First-principles data

Task: estimate the r²SCAN+rVV10 result for F-bearing a-Al<sub>2</sub>O<sub>3</sub> + 7.2 HF(ads)/nm² in a rearranged geometry (simulation cell with a 1.11 nm² cross-section parallel to the surface) (remark: a rebuilt layer, which a real surface needn't reach; from a provisional projection; one patch of a glass that a learned potential made).
Answer: average ICOHP of the F-Al bonds for added F coordinated to 2 Al -4.96 eV and ICOBI_avg (F–Al) for added F with 2 F–Al bonds 0.36